At the hybrid DFT (HSE06) level, K3Ag2O4 (C2/m) shows a calculated smallest valence-to-conduction band separation at the same k-point of 2.15 eV and a ρ of 3.65 g cm⁻³.

According to hybrid DFT (HSE06), AcGeO$_{2}$N (P2$_{1}$) has a calculated smallest valence-to-conduction band separation at the same k-point of 4.23 eV.